Computed values

Crystal, Space group, Case, Theory, Remark, E_form [eV/atom]
PbSb₂SrZn, Cmc2₁, -, optPBE-vdW, -, -0.44
BiC₂La₆Sb, Fm-3m, -, mBEEF, -, -0.65
Co₂Fe₂GaIr₂Si, P-4m2, -, DFT-HSE06, doubtful: it includes the strain energy of another functional's geometry, -0.53
C₄SiTa₂Ti, P3m1, "P3m1 configuration, 10% heteroatomic pairs", DFT-r2SCAN, -, -0.17
Ag3Ir2Co5, P3m1, -, PET-OMat-S (machine-learned potential), -, 0.21
C₂CdN₂Se₂, P2₁/c, -, PET-MAD-S 1.6+D3(BJ) (machine-learned potential), -, 0.18
CuHfRh₂, P4/mmm, -, DFT-HSE06, doubtful: it includes the strain energy of another functional's geometry, -0.83
Al₃CoGaRuSc₃, Pm, "Pm configuration, 67% heteroatomic pairs", SCAN+rVV10, doubtful: it includes the strain energy of another functional's geometry, -0.64
MgBe3S3Se, Pmm2, -, DFT-HSE06, -, -1.16
BiGeLiTe₃, P3m1, -, RPA@r2SCAN, -, -0.37
In4TeS3, C2/m, Cm order with 50% unlike pairs, PET-MAD-S 1.6 (machine-learned potential), -, -0.62
Co₂MoPt, P4/mmm, -, SevenNet-0 (machine-learned potential), -, -0.16